Calculated properties

formula; space group; system; functional; remark; result
InIr2Mg; P4/mmm, #123; -; BEEF-vdW; -; electronic density of states near the Fermi level (within about 0.4 eV) 0.352 states/eV per atom
Ga2ZnSr; Cmcm, #63; (110) face, film 8.5 angstroms in thickness; r2SCAN+D3(BJ); -; E_surf 0.93 J m⁻²
Li2SiTeSe2; Cmc21; -; r²SCAN; doubtful; harmonic mean of the directional hole effective masses 0.537 mₑ
TlCs2As; P21/m, #11; -; r²SCAN; -; formation energy from the elements -0.45 eV per atom
Sn2AgNi3Sb; Cm, #8; (010) face, film 10.3 angstroms in thickness; HSE; -; vacuum work function 4.59 eV
Fe2IrAl3; P4/mmm; (110) surface, 4.1 Å film; r²SCAN; -; "spin polarization near EF 2.47 %; largest local magnetic moment (spin contribution) 2.760 μ_B"
Cu2SiS3; Cmc21; (100) surface, 16.2 Å film; GGA-PBEsol; -; valence band maximum below the vacuum level 5.12 eV
ScZrP2; R-3m; -; HSE; -; electronic density of states near the Fermi level (within about 0.4 eV) 0.289 states/eV per atom
W8NbTa3; Cm, #8; -; PET-OMAD-S (machine-learned potential); -; bulk modulus B 250 GPa
Sn2CuNiPd4; Pmmm, #47; neutral palladium antisite on the tin site, supercell of 32 atoms; GGA-PBEsol; doubtful: the average over energy may be far from the value at the Fermi level itself, and can even change the other way; electronic density of states near the Fermi level (within about 0.4 eV) 0.499 states/eV per atom
Cs2TeCl4I2; I4/mmm, #139; neutral tellurium-site vacancy, 36-atom supercell, elemental reference states; r²SCAN; -; ΔEf 4.76 eV
Bi2AgSe3Cl; P21/m, #11; (010) face, film 8.2 angstroms in thickness; r²SCAN; doubtful: it includes the strain energy of another functional's geometry; E_surf 0.34 J m⁻²
Na2SO3; P-3, #147; neutral sulfur-site vacancy, 36-atom supercell, elemental reference states; TPSS; doubtful: it includes the strain energy of another functional's geometry; ΔEf 9.05 eV
WNbS3Se; P3m1, #156; neutral sulfur-site vacancy (site 1 of 6), 48-atom supercell, elemental reference states; rVV10; -; ΔEf 3.60 eV
Pd2B; Pnnm; (001) surface, 4.7 Å film; GGA-PBEsol; -; vacuum work function 4.89 eV
Fe2Si; P-3m1, #164; -; HSE; -; "electronic density of states near the Fermi level (within about 0.4 eV) 0.393 states/eV per atom; spin polarization near EF -28.79 %; largest local magnetic moment (spin contribution) 3.001 μ_B"